First-principles data

HfSiO4 (I41/amd), Al on Si's site next to B on Si's site, charge -1, spin 1/2, about Cs symmetry, nucleus: O with 1 B at 1.62 Å and 2 Hf at 2.31 to 2.36 Å, with the most spin by r2SCAN on HSE06 geometries (remark: in a test radical the isotropic part was over 25% off the all-electron value) -> ¹⁷O Fermi contact term -91.7 MHz, anisotropic part b of the ¹⁷O hyperfine interaction (A∥ = a_iso + 2b) -111 MHz
HfZrO4 (Pc), Sc on Hf's site next to Ta on Hf's site, polar orthorhombic phase, Hf and Zr in alternate (001) planes, charge -1, spin 1/2, about C1 symmetry, nucleus: O with 2 Zr at 2.13 to 2.20 Å, 1 Sc at 2.15 Å and 1 Ta at 2.20 Å, 2.2 Å from the atom with the most spin by r2SCAN on HSE06 geometries (remark: in a test radical the isotropic part was over 25% off the all-electron value) -> ¹⁷O Fermi contact term -2.82 MHz, anisotropic part b of the ¹⁷O hyperfine interaction (A∥ = a_iso + 2b) -3.37 MHz
monoclinic ZrO2 (P21/c), Mo on Zr's site, charge +1, spin 1/2, about C1 symmetry, nucleus: O with 1 Mo at 1.88 Å and 2 Zr at 2.20 to 2.22 Å, 1.88 Å from the atom with the most spin by r2SCAN on HSE06 geometries (remark: in a test radical the isotropic part was over 25% off the all-electron value) -> ¹⁷O Fermi contact term -0.23 MHz, anisotropic part b of the ¹⁷O hyperfine interaction (A∥ = a_iso + 2b) -7.71 MHz
bixbyite In2O3 (Ia-3), N on O's site next to Zn on In's site, charge +1, spin 1/2, on the In site with 6 O at a mean 2.19 Å, about C1 symmetry, nucleus: O with 1 N at 1.37 Å, 1 Zn at 2.15 Å and 1 In at 2.49 Å, 1.37 Å from the atom with the most spin by r2SCAN on HSE06 geometries (remark: in a test radical the isotropic part was over 25% off the all-electron value) -> ¹⁷O Fermi contact term -44.2 MHz, anisotropic part b of the ¹⁷O hyperfine interaction (A∥ = a_iso + 2b) -42.8 MHz
monoclinic hafnia (P2_1/c), magnesium–tungsten complex (Mg_Hf–W_Hf), charge -1, spin 1/2, about C1 symmetry, nucleus: O with 3 Hf at 2.15 to 2.26 Å and 1 W at 2.17 Å, 2.17 Å from the atom with the most spin by DFT-HSE06 -> ¹⁷O Fermi contact term -2.18 MHz, anisotropic part b of the ¹⁷O hyperfine interaction (A∥ = a_iso + 2b) -4.53 MHz, ¹⁷O quadrupole coupling constant -2.11 MHz, electric field gradient asymmetry parameter 0.14, spin density integrated over the atom's Voronoi cell 0.037 electrons, PAW-sphere p spin population of the atom 0.011 electrons
wurtzite zinc oxide, copper–silicon complex (Cu_Zn–Si_Zn), charge +2, spin 1/2, about C1 symmetry, nucleus: O with 1 Si at 1.64 Å and 2 Zn at 2.07 to 2.09 Å, 2.51 Å from the atom with the most spin by DFT-HSE06 -> ¹⁷O Fermi contact term 2.17 MHz, anisotropic part b of the ¹⁷O hyperfine interaction (A∥ = a_iso + 2b) -0.33 MHz, ¹⁷O quadrupole coupling constant -3.11 MHz, electric field gradient asymmetry parameter 0.75, spin density integrated over the atom's Voronoi cell -0.002 electrons
rutile tin dioxide, palladium-on-tin substitution, charge +1, spin 1/2, about C2v symmetry, nucleus: O with 1 Pd at 1.95 Å and 2 Sn at 2.10 Å, 3.9 Å from the atom with the most spin by DFT-HSE06 -> ¹⁷O Fermi contact term -0.41 MHz, anisotropic part b of the ¹⁷O hyperfine interaction (A∥ = a_iso + 2b) -9.21 MHz, spin density integrated over the atom's Voronoi cell 0.036 electrons, PAW-sphere p spin population of the atom 0.030 electrons
rutile germania (P4_2/mnm), zinc-on-germanium substitution, charge -1, spin 1/2, about D2h symmetry, nucleus: O with 3 Ge at 1.87 to 1.91 Å, 4.43 Å from the atom with the most spin, mean of 8 alike by DD-PBE0 on HSE06 geometries -> ¹⁷O Fermi contact term -1.43 MHz, anisotropic part b of the ¹⁷O hyperfine interaction (A∥ = a_iso + 2b) -2.38 MHz, ¹⁷O quadrupole coupling constant 7.89 MHz, spin density integrated over the atom's Voronoi cell 0.012 electrons
alpha-aluminum oxide (R-3c), lanthanum–oxygen complex (La_Al–O_i), charge -1, spin 1/2, about C1 symmetry, nucleus: O with 3 Al at 1.79 to 1.86 Å and 1 La at 2.55 Å, 2.13 Å from the atom with the most spin by r2SCAN on HSE06 geometries (remark: this charge is never the stable one; in a test radical the isotropic part was over 25% off the all-electron value) -> ¹⁷O Fermi contact term -27.2 MHz, anisotropic part b of the ¹⁷O hyperfine interaction (A∥ = a_iso + 2b) -10.7 MHz
antiferrodistortive STO, cadmium-on-titanium substitution, charge -1, spin 1/2, about C1 symmetry, nucleus: O with 2 Ti at 1.89 to 2.06 Å and 2 Sr at 2.72 to 2.74 Å, 2.69 Å from the atom with the most spin by DD-PBE0 on HSE06 geometries (remark: this charge is never the stable one; some of the distortion may be the host's own) -> ¹⁷O Fermi contact term -8.01 MHz, anisotropic part b of the ¹⁷O hyperfine interaction (A∥ = a_iso + 2b) -8.76 MHz, spin density integrated over the atom's Voronoi cell 0.052 electrons
InGaZnO4 (P2/m), Au on Ga's site, Ga and Zn ordered in rows, charge -1, spin 1/2, about Cs symmetry, nucleus: O with 1 Ga at 1.91 Å, 2 Zn at 2.03 Å and 1 Au at 2.14 Å, 2.14 Å from the atom with the most spin by DD-PBE0 on HSE06 geometries -> ¹⁷O Fermi contact term -51.9 MHz, anisotropic part b of the ¹⁷O hyperfine interaction (A∥ = a_iso + 2b) -19.1 MHz, ¹⁷O quadrupole coupling constant -2.00 MHz, spin density integrated over the atom's Voronoi cell 0.112 electrons
magnesium oxide (MgO) (Fm-3m), nitrogen–hydrogen complex (N_O–H_i), charge +1, spin 1/2, about Cs symmetry, nucleus: O with 6 Mg at 2.05 to 2.12 Å, 2.99 Å from the atom with the most spin, mean of 2 alike by r2SCAN on HSE06 geometries (remark: in a test radical the isotropic part was over 25% off the all-electron value) -> ¹⁷O Fermi contact term -0.72 MHz, anisotropic part b of the ¹⁷O hyperfine interaction (A∥ = a_iso + 2b) -2.50 MHz
β-gallium(III) oxide, gold-on-gallium substitution, charge -1, spin 1/2, on the Ga site with 6 O at a mean 2.00 Å, about C1 symmetry, nucleus: O with 3 Ga at 1.85 to 2.08 Å and 1 Au at 2.17 Å, 2.17 Å from the atom with the most spin by PBEsol on HSE06 geometries -> ¹⁷O Fermi contact term -52.5 MHz, anisotropic part b of the ¹⁷O hyperfine interaction (A∥ = a_iso + 2b) -17.9 MHz, ¹⁷O quadrupole coupling constant -1.79 MHz, spin density integrated over the atom's Voronoi cell 0.112 electrons
A-lanthana, zinc-on-lanthanum substitution, charge +2, spin 3/2, about C3v symmetry, nucleus: O with 4 La at 2.29 to 2.47 Å, 4.93 Å from the atom with the most spin, mean of 3 alike by DD-PBE0 on HSE06 geometries (remark: a lower, rearranged state exists; the ground state is unsure) -> ¹⁷O Fermi contact term -1.00 MHz, anisotropic part b of the ¹⁷O hyperfine interaction (A∥ = a_iso + 2b) -1.14 MHz, ¹⁷O quadrupole coupling constant -0.45 MHz, spin density integrated over the atom's Voronoi cell 0.020 electrons
cubic yttria (Ia-3), manganese-on-yttrium substitution, charge +1, spin 3/2, on the Y site with 6 O at a mean 2.28 Å, about S6 symmetry, nucleus: O with 1 Mn at 2.00 Å and 3 Y at 2.34 to 2.36 Å, 2.0 Å from the atom with the most spin, mean of 6 alike by PBEsol on HSE06 geometries -> ¹⁷O Fermi contact term 0.25 MHz, anisotropic part b of the ¹⁷O hyperfine interaction (A∥ = a_iso + 2b) 3.23 MHz, ¹⁷O quadrupole coupling constant -4.29 MHz, spin density integrated over the atom's Voronoi cell 0.015 electrons
zincblende gallium arsenide, oxygen–tellurium complex (O_As–Te_As), charge +1, spin 1/2, about C1 symmetry, nucleus: O with 3 Ga at 1.97 to 2.02 Å, part of the defect, 3.04 Å from the atom with the most spin by DD-PBE0 on HSE06 geometries (remark: this charge is never the stable one) -> ¹⁷O Fermi contact term -153 MHz, anisotropic part b of the ¹⁷O hyperfine interaction (A∥ = a_iso + 2b) -5.41 MHz, ¹⁷O quadrupole coupling constant 6.67 MHz, spin density integrated over the atom's Voronoi cell 0.084 electrons
α-quartz silica (P3_221), sulfur–tin complex (S_O–Sn_Si), charge +1, spin 1/2, about C1 symmetry, nucleus: O with 2 Si at 1.61 to 1.62 Å, 2.99 Å from the atom with the most spin by PBEsol on HSE06 geometries -> ¹⁷O Fermi contact term -5.01 MHz, anisotropic part b of the ¹⁷O hyperfine interaction (A∥ = a_iso + 2b) -4.00 MHz, ¹⁷O quadrupole coupling constant -5.06 MHz, spin density integrated over the atom's Voronoi cell 0.025 electrons